Computed values

## W3VS8 (Pmm2), -1.6% uniaxial strain along [100]
DFT (LDA) results
density of states N(E) averaged over approximately E_F ± 0.4 eV: 0.236 states/eV per atom

## titanium niobium aluminum carbide (TiNb3Al2C2) (P-3m1, trigonal), +2% biaxial strain in the (0001) plane, other dimensions held
optB88-vdW results
density of states N(E) averaged over approximately E_F ± 0.4 eV: 0.413 states/eV per atom